At the r2SCAN level, AlBNP (P-6m2) shows a theoretical band gap of 0.3 eV.